DFT results

| Crystal | Space group | System | observed | Method | Remark | Result |
|---|---|---|---|---|---|---|
| ordered In₀.₅Ga₀.₅AlSe₃ | R3, no. 146 | +1.2% (0001) biaxial strain | - | PET-OMat-S (machine-learned potential) | - | strain energy per atom 2.668 meV/atom; average in-plane stress (tensile positive) 1.539 GPa |
| ordered Ga₁.₅Al₁.₅BiN₂ | Cm, no. 8 | - | - | GGA-PBEsol | - | average Bi-site bond length (4 nearest neighbors) 2.844 Å |
| pyrochlore bismuth pyrotitanate | - | - | band gap 3.0 eV | PBE0 | - | calculated Eg 4.6 eV |
| TaMoSe₂S₂ | - | sheet | - | r2SCAN+rVV10 | doubtful | WF 5.8 eV |
| ordered Sn₀.₂Si₀.₈C | P3m1, no. 156 | +1.5% biaxial strain parallel to (112̄0), zero out-of-plane strain | - | MACE-MPA-0+D3(BJ) (machine-learned potential) | - | lowest zone-center optical phonon frequency (negative if imaginary) 93.76 cm-1 |
| SnPbS₂ | Pmn2₁, no. 31 | - | - | GGA-PBE | doubtful: it includes the strain energy of another functional's geometry | heat of formation -0.5 eV/atom |
| ordered In₁.₅Al₀.₅O₃ | R3, no. 146 | -0.75% strain applied along the [11̄00] axis | - | GGA-PBEsol | - | calculated Eg (direct) 1.831 eV |
| B2 NiZn | - | - | - | GGA-PBEsol | doubtful: the average over energy may be far from the value at the Fermi level itself, and can even change the other way | density of states within about 0.4 eV of the Fermi energy 0.503 states/eV per atom |